Calculated properties

1. Mn at the Σ5 (210)[001] symmetric tilt grain boundary in bcc Mo, one solute atom per 0.89 nm²: r2SCAN (remark: only its sign was checked against measurements; the fracture surfaces are metastable) Rice-Wang change in the work of separation per solute atom (negative if embrittling) (solute at its most stable site on either fracture surface) -0.93 eV, change in the work of separation per area (solute at its most stable site on either fracture surface) -0.17 J/m²
2. In solute at a Σ17 [001](410) symmetric tilt GB in fcc Cu, area per solute atom of 0.79 nm²: PBEsol (remark: only its sign in r2SCAN was checked against measurements) Rice-Wang change in the work of separation per solute atom (negative if embrittling) (solute at its most stable site on either fracture surface) -0.17 eV
3. hcp Ru (112̄1)[11̄00] symmetric tilt grain boundary containing B, area per solute atom of 0.84 nm²: r2SCAN (remark: only its sign was checked against measurements; the host has moments that may be an artifact) Rice-Wang change in the work of separation per solute atom (negative if embrittling) (solute at its most stable site on either fracture surface) -1.55 eV, change in the work of separation per area (solute at its most stable site on either fracture surface) -0.30 J/m²